Simulation summary

Calculations on trigonal HfSeTe (space group P3m1) (at 1.5 GPa) with rVV10 (remark: without LO-TO splitting) yield a highest phonon wavenumber at q = 0 (without LO–TO splitting) of 208 1/cm. With OFR2, we obtain for FeNi5 (space group P-6m2) a formation energy of 0.01 eV/atom. With EAM (force field), we obtain for tetragonal Cu$_{2}$AgAu (space group P4/mmm) a lowest optical-branch frequency at the BZ center (negative for an imaginary mode) of 91.25 1/cm. With PET-OMat-S (machine-learned potential), we obtain for monoclinic CuScMgTe$_{3}$ (space group P2$_{1}$/m) (remark: without LO-TO splitting) a highest phonon wavenumber at q = 0 (without LO–TO splitting) of 226 1/cm. Calculations on RhCu2Al3 (space group P-3m1) with mBEEF yield a D(E) averaged from about 0.2 eV below to about 0.2 eV above E$_{F}$ of 0.222 states/eV per atom. With HISS+SOC, we obtain for ZrGeO4 (space group Pmn21) (on the lattice of TiGeO4) a calculated band gap E$_{g}$ of 5.47 eV. With DFT-HSE06, we obtain for rhombohedral NaGeAs (space group R3m) (on the lattice of NaGeP) a calculated lowest direct band-gap energy E$_{dir}$ of 2.237 eV. With r2SCAN+D3(BJ), we obtain for AuNO2F6 (space group P2/m) (at 0.5 GPa) a lattice parameter a of 4.736 angstrom, a cell parameter along the b axis of 5.500 angstrom, a c-axis lattice parameter of 4.840 angstrom, a ρ of 4.704 g/cm^3, a mean nearest-neighbor separation of 1.669 angstrom and a shortest bond length from Au to its first coordination sphere of 1.906 angstrom.